GGA-PBEsol run on Ga2PN [Ima2], chemically ordered, Ima2 finished: calculated electronic band gap = 0.00 eV